Calculated properties

SevenNet-0+D3(BJ) (machine-learned potential) gives W4S5Te3 (P3m1) a formation energy of -0.63 eV/atom.